Calculated properties

Task: estimate the transition-state theory on optB88-vdW//r²SCAN+rVV10 result for the reaction Hf(NEtMe)4 → C12H31HfN4* + H* (by C-H scission; Hf(NEtMe)4 = tetrakis(ethylmethylamido)hafnium) on Cu (111), bare (in-plane cell area 1.48 nm², pressure of the gas 10 Pa) (remark: r2SCAN+rVV10 missed its lab check on sticking probabilities; with estimated vibrations).
Answer: Arrhenius activation energy E_a with the adsorbed state as initial state, T = 250 °C 0.47 eV, log10 of the surface reaction rate constant relative to the adsorbed state, k in s⁻¹, T = 250 °C 9.1, log10 of the reverse rate constant in s⁻¹ at 250 °C 10.1 and log10 of the fraction of impinging molecules that react at 250 °C 0.0

Q: What does transition-state theory on r²SCAN+rVV10 give for the reaction Mo(PhEt)2 → C16H19Mo* + H* (by C-H scission; Mo(PhEt)2 = bis(ethylbenzene)molybdenum) at a full inhibitor layer of pyridine (bound by pyridine → C5H4N* + ½ H2; 4.7 per nm²), less one molecule per cell, on W (110), bare (in-plane cell area 1.48 nm², pressure of the gas 10 Pa) (remark: not checked against measurements; a spectator ligand has slipped on or left its metal; other bonds change too; the inhibitors move aside, over an unknown barrier; with estimated vibrations)?
A: The Arrhenius activation energy E_a with the adsorbed state as initial state, T = 250 °C is 0.81 eV, the log10 of the pre-exponential factor for the reaction from the adsorbed state in s⁻¹ at 250 °C is 11.6, the log10 of the surface reaction rate constant relative to the adsorbed state, k in s⁻¹, T = 250 °C is 3.9 and the log10 of the reverse rate constant in s⁻¹ at 250 °C is 4.6.

Q: What does transition-state theory on ωB97M-V//r²SCAN+rVV10 give for the reaction [C5H7O2]* + Mo(cht)(CO)3 → [C5H7O2]Mo(cht)(CO)2* + CO (Mo(cht)(CO)3 = tricarbonyl(cycloheptatriene)molybdenum) at a full inhibitor layer of acetylacetone (enol) (bound by Hacac + OH* → C5H7O2* + H2O; 3.6 per nm²) on amorphous Al2O3 film surface with an areal OH density of 7.2/nm² (in-plane cell area 1.11 nm², pressure of the gas 10 Pa) (remark: not checked against measurements; an unconfirmed saddle; one patch of a glass that a learned potential made; the slab has a lower form; with estimated vibrations)?
A: The Arrhenius activation energy E_a with the adsorbed state as initial state, T = 250 °C is 1.61 eV, the log10 of the surface reaction rate constant relative to the adsorbed state, k in s⁻¹, T = 250 °C is -3.7, the log10 of the reverse rate constant in s⁻¹ at 250 °C is 8.8 and the log10 of the fraction of impinging molecules that react at 250 °C is -15.3.

Q: What does transition-state theory on HSE06-D3(BJ)//r²SCAN+rVV10 give for the reaction [C2H4S2]H* + MoO2Cl2 → [C2H4S2]MoO2Cl* + HCl at a full inhibitor layer of 1,2-ethanedithiol (bound by ethanedithiol + NH2* → C2H5S2* + NH3; 3.4 per nm²), less one molecule per cell, on non-crystalline Si3N4 with 4.3 surface NH2 and 4.3 surface NH per square nanometer (in-plane cell area 1.16 nm², pressure of the gas 10 Pa) (remark: not checked against measurements; its edge-sharing tetrahedra may be unusually reactive; one patch of a glass that a learned potential made; the reference layer relaxed to a lower form; the slab has a lower form; with estimated vibrations)?
A: The Arrhenius activation energy E_a with the adsorbed state as initial state, T = 400 °C is 1.16 eV, the log10 of the surface reaction rate constant relative to the adsorbed state, k in s⁻¹, T = 400 °C is 5.7, the log10 of the reverse rate constant in s⁻¹ at 400 °C is 10.5 and the log10 of the fraction of impinging molecules that react at 400 °C is -5.1.

Task: estimate the transition-state theory on rev-vdW-DF2//r²SCAN+rVV10 result for the reaction [C2H5O]* + Ru(PhEt)(Et-chd) → [C2H5O]Ru(PhEt)* + Et-chd (Ru(PhEt)(Et-chd) = (1-ethyl-1,4-cyclohexadiene)(ethylbenzene)ruthenium) at a full inhibitor layer of ethanol (bound by EtOH → C2H5O* + ½ H2; 5.7 per nm²), less one molecule per cell, on Ru (0001), bare (in-plane cell area 1.57 nm², pressure of the gas 10 Pa) (remark: not checked against measurements; from a constrained structure, not a true saddle; the true top may be higher; with estimated vibrations).
Answer: Arrhenius activation energy E_a with the adsorbed state as initial state, T = 250 °C 3.16 eV, log10 of the surface reaction rate constant relative to the adsorbed state, k in s⁻¹, T = 250 °C -16.8 and log10 of the fraction of impinging molecules that react at 250 °C -31.7

Q: What does transition-state theory on HSE06-D3(BJ)//r²SCAN+rVV10 give for the reaction O-H* + Mo(NtBu)2(NMe2)2 → O-Mo(NtBu)2(NMe2)* + HNMe2 (Mo(NtBu)2(NMe2)2 = bis(tert-butylimido)bis(dimethylamido)molybdenum) at a full inhibitor layer of acetic acid (bound by AcOH + OH* → C2H3O2* + H2O; 3.4 per nm²) on amorphous SiO2 film surface with an areal OH density of 4.1/nm² (in-plane cell area 1.45 nm², pressure of the gas 10 Pa) (remark: not checked against measurements; an unconfirmed saddle; one patch of a glass that a learned potential made; the slab has a lower form; with estimated vibrations)?
A: The Arrhenius activation energy E_a with the adsorbed state as initial state, T = 250 °C is 0.72 eV, the log10 of the surface reaction rate constant relative to the adsorbed state, k in s⁻¹, T = 250 °C is 4.5 and the log10 of the fraction of impinging molecules that react at 250 °C is -10.6.

Q: What does transition-state theory on rev-vdW-DF2//r²SCAN+rVV10 give for the reaction Ru(tmm)(CO)3 → Ru(tmm)(CO)2* + CO (Ru(tmm)(CO)3 = tricarbonyl(trimethylenemethane)ruthenium) at a full inhibitor layer of acetylacetone (enol) (bound by Hacac + OH* → C5H7O2* + H2O; 3.1 per nm²), less one molecule per cell, on amorphous Ta2O5 with 4.7 OH per nm² (1.27 nm² cell, gas at 10 Pa) (remark: not checked against measurements; an unconfirmed saddle; one patch of a glass that a learned potential made; the slab has a lower form; with estimated vibrations)?
A: The Arrhenius activation energy E_a with the adsorbed state as initial state, T = 250 °C is 1.66 eV, the log10 of the surface reaction rate constant relative to the adsorbed state, k in s⁻¹, T = 250 °C is -1.8, the log10 of the reverse rate constant in s⁻¹ at 250 °C is 11.0 and the log10 of the fraction of impinging molecules that react at 250 °C is -13.0.

Task: estimate the transition-state theory on r²SCAN+rVV10 result for the reaction O-H* + Hf(OtBu)4 → O-Hf(OtBu)3* + tBuOH (Hf(OtBu)4 = tetrakis(tert-butoxo)hafnium) at a full inhibitor layer of aniline (bound by aniline + OH* → C6H6N* + H2O; 4.2 per nm²), less one molecule per cell, on amorphous HfO2 film surface with an areal OH density of 6.7/nm² (in-plane cell area 1.19 nm², pressure of the gas 10 Pa) (remark: not checked against measurements; a surface atom is drawn up, over an unknown barrier; an unconfirmed saddle; crowded by its periodic images; one patch of a glass that a learned potential made; with estimated vibrations).
Answer: Arrhenius activation energy E_a with the adsorbed state as initial state, T = 250 °C 1.50 eV, log10 of the pre-exponential factor for the reaction from the adsorbed state in s⁻¹ at 250 °C 10.9 and log10 of the surface reaction rate constant relative to the adsorbed state, k in s⁻¹, T = 250 °C -3.5

Task: estimate the transition-state theory on optB88-vdW//r²SCAN+rVV10 result for the reaction Mo(PhEt)2 → Mo(PhEt)* + PhEt* (Mo(PhEt)2 = bis(ethylbenzene)molybdenum) at a full inhibitor layer of acetic acid (bound by AcOH → C2H3O2* + ½ H2; 5.6 per nm²), less one molecule per cell, on clean TiN(100) surface (in-plane cell area 1.78 nm², pressure of the gas 10 Pa) (remark: not checked against measurements; a spectator ligand has slipped on or left its metal; from a constrained structure, not a true saddle; with estimated vibrations).
Answer: Arrhenius activation energy E_a with the adsorbed state as initial state, T = 250 °C 2.72 eV, log10 of the surface reaction rate constant relative to the adsorbed state, k in s⁻¹, T = 250 °C -13.4, log10 of the reverse rate constant in s⁻¹ at 250 °C -14.5 and log10 of the fraction of impinging molecules that react at 250 °C -20.5

Q: What does transition-state theory on rev-vdW-DF2//r²SCAN+rVV10 give for the reaction MoO2(acac)2 → MoO(acac)2* + O* (MoO2(acac)2 = bis(acetylacetonato)dioxomolybdenum) at a full inhibitor layer of aniline (bound by aniline → C6H6N* + ½ H2; 2.6 per nm²) on Mo (110), bare (in-plane cell area 1.54 nm², pressure of the gas 10 Pa) (remark: not checked against measurements; from a constrained structure, not a true saddle; with estimated vibrations)?
A: The Arrhenius activation energy E_a with the adsorbed state as initial state, T = 250 °C is 0.92 eV, the log10 of the surface reaction rate constant relative to the adsorbed state, k in s⁻¹, T = 250 °C is 0.6, the log10 of the reverse rate constant in s⁻¹ at 250 °C is -1.1 and the log10 of forward reaction events per site per second at 250 °C, disregarding the reverse reaction is -5.1.